Calculated properties

Calculations on Si replacing Ni at the Σ5 (310) symmetric tilt boundary about [001] in fluorite-structured NiSi₂ (antisite atoms at a planar density of 1 per 0.92 nm²) with RPBE (remark: not checked against measurements) yield a ΔE_seg for the lowest-energy segregation site, bulk NiSi₂ substitutional reference (negative = attractive) of -1.32 eV.